Computed values

When the Sr8GaV3O16(001) surface in C2/m, monoclinic (on: anion) is calculated with r2SCAN+U, the H adsorption energy at an anion site is -0.96 eV.
When the (100) facet of HfV2O7 (hafnium vanadate) in Pa-3, cubic (on: anion) is calculated with r2SCAN+U, the H adsorption energy at an anion site is -0.35 eV.
We ran r2SCAN+U on the MnTiO4(11-1) surface in P21/c, monoclinic (on: anion) and found that its H adsorption energy at an anion site is -2.67 eV.
When the (011) facet of LiSbO3 (lithium metaantimonate) in Pnna, orthorhombic (on: anion) is calculated with r2SCAN, the H adsorption energy at an anion site is -0.76 eV.